Computed values

compound  symmetry  system  method  hole effective mass (harmonic mean over directions) [m_0]
Al2Ga4InYN8  Pm, no. 6  +2.4% uniaxial strain along [100]  DFT-LDA  0.860
GaInSe2  P-3m1, no. 164  -  PBEsol+D3  0.131